r2SCAN run on LaPt2Ge2 (space group P21/m) finished: average Bader volume per La atom = 21.0 Å^3, average Bader volume per Pt atom = 22.7 Å^3, average Bader volume per Ge atom = 15.6 Å^3
r2SCAN+U+rVV10 run on iron(II) hydrazinium sulfate (space group P-1) finished: average Bader volume per Fe atom = 9.7 Å^3, average Bader volume per N atom = 11.2 Å^3, average Bader volume per H atom = 2.5 Å^3, average Bader volume per S atom = 3.6 Å^3, average Bader volume per O atom = 15.5 Å^3
r2SCAN+U run on TiVO4 (space group Pmn21) finished: average Bader volume per Ti atom = 6.9 Å^3, average Bader volume per V atom = 7.0 Å^3, average Bader volume per O atom = 13.4 Å^3
r2SCAN run on KAl(CO3)(OH)2 (space group Cmcm) finished: average Bader volume per K atom = 19.6 Å^3, average Bader volume per Al atom = 3.2 Å^3, average Bader volume per H atom = 1.8 Å^3, average Bader volume per C atom = 3.2 Å^3, average Bader volume per O atom = 15.2 Å^3
r2SCAN+U run on cobalt niobate (space group P42/mnm) finished: average Bader volume per Co atom = 9.2 Å^3, average Bader volume per Nb atom = 8.9 Å^3, average Bader volume per O atom = 12.7 Å^3
r2SCAN run on BaSc2Si3O10 (space group P21/m) finished: average Bader volume per Ba atom = 24.0 Å^3, average Bader volume per Sc atom = 8.8 Å^3, average Bader volume per Si atom = 2.8 Å^3, average Bader volume per O atom = 14.9 Å^3
r2SCAN run on EuIr2Ga8 (space group Pbam) finished: average Bader volume per Eu atom = 19.4 Å^3, average Bader volume per Ir atom = 21.5 Å^3, average Bader volume per Ga atom = 16.1 Å^3
r2SCAN run on Ti2NiPdSn2 (space group Pm) finished: average Bader volume per Ti atom = 11.5 Å^3, average Bader volume per Ni atom = 17.5 Å^3, average Bader volume per Pd atom = 22.7 Å^3, average Bader volume per Sn atom = 23.6 Å^3
r2SCAN+rVV10 run on C9H15NO4 (space group P-1) finished: average Bader volume per C atom = 7.8 Å^3, average Bader volume per H atom = 5.9 Å^3, average Bader volume per O atom = 15.9 Å^3, average Bader volume per N atom = 8.5 Å^3
r2SCAN run on LaPt2CuGa2 (space group Cmmm) finished: average Bader volume per La atom = 21.1 Å^3, average Bader volume per Pt atom = 22.4 Å^3, average Bader volume per Cu atom = 13.7 Å^3, average Bader volume per Ga atom = 13.4 Å^3
r2SCAN run on TaVPt2 (space group Cmmm) finished: average Bader volume per Ta atom = 13.2 Å^3, average Bader volume per V atom = 10.3 Å^3, average Bader volume per Pt atom = 19.0 Å^3
r2SCAN run on LaSc2Fe (space group P4/mmm) finished: average Bader volume per La atom = 36.1 Å^3, average Bader volume per Sc atom = 15.3 Å^3, average Bader volume per Fe atom = 27.9 Å^3
r2SCAN run on NiIrSn2 (space group Pnnm) finished: average Bader volume per Ni atom = 14.1 Å^3, average Bader volume per Ir atom = 22.0 Å^3, average Bader volume per Sn atom = 18.8 Å^3
r2SCAN run on NbPdPt6 (space group Fmmm) finished: average Bader volume per Nb atom = 11.7 Å^3, average Bader volume per Pd atom = 14.2 Å^3, average Bader volume per Pt atom = 16.2 Å^3
r2SCAN run on Ba2Pd3PtGa4 (space group P-4m2) finished: average Bader volume per Ba atom = 24.8 Å^3, average Bader volume per Pd atom = 23.2 Å^3, average Bader volume per Pt atom = 24.7 Å^3, average Bader volume per Ga atom = 17.1 Å^3
r2SCAN run on Hf3Zr6N (space group Cmc21) finished: average Bader volume per Hf atom = 25.0 Å^3, average Bader volume per Zr atom = 20.8 Å^3, average Bader volume per N atom = 11.7 Å^3
r2SCAN run on ErPd3S4 (space group Pm-3n) finished: average Bader volume per Er atom = 14.9 Å^3, average Bader volume per Pd atom = 17.9 Å^3, average Bader volume per S atom = 19.6 Å^3
r2SCAN+U+rVV10 run on Cr(SO4)2 (space group C2/m) finished: average Bader volume per Cr atom = 7.5 Å^3, average Bader volume per S atom = 3.6 Å^3, average Bader volume per O atom = 15.0 Å^3
r2SCAN run on TiFeCoZn (space group Pmmm) finished: average Bader volume per Ti atom = 9.7 Å^3, average Bader volume per Fe atom = 13.7 Å^3, average Bader volume per Co atom = 14.2 Å^3, average Bader volume per Zn atom = 13.2 Å^3
r2SCAN run on LaGdCu2O4 (space group P-3m1) finished: average Bader volume per La atom = 18.9 Å^3, average Bader volume per Gd atom = 15.7 Å^3, average Bader volume per Cu atom = 21.2 Å^3, average Bader volume per O atom = 14.9 Å^3
r2SCAN run on Zr2Co3Al (space group P63/mmc) finished: average Bader volume per Zr atom = 14.2 Å^3, average Bader volume per Co atom = 16.7 Å^3, average Bader volume per Al atom = 8.5 Å^3
r2SCAN+rVV10 run on Ba3HfS5 (space group I4/mcm) finished: average Bader volume per Ba atom = 26.6 Å^3, average Bader volume per Hf atom = 14.2 Å^3, average Bader volume per S atom = 32.2 Å^3
r2SCAN+U run on FeIF3 (space group P21/c) finished: average Bader volume per Fe atom = 8.2 Å^3, average Bader volume per I atom = 42.4 Å^3, average Bader volume per F atom = 16.2 Å^3
r2SCAN+rVV10 run on AgSnTeSe (space group R-3m) finished: average Bader volume per Ag atom = 19.8 Å^3, average Bader volume per Sn atom = 22.3 Å^3, average Bader volume per Te atom = 39.4 Å^3, average Bader volume per Se atom = 25.6 Å^3